Calculated properties

With DFT-HSE06, we obtain for PbV₂O₆ in C2/m a theoretical monolayer band gap of 3.56 eV.
Calculations on the (100) surface of Pd8Ge in I4/mmm (ending in half a plane of Pd2Ge over 3 Pd) with DFT-r2SCAN yield a mean in-plane tensile surface stress of 2.2 N/m.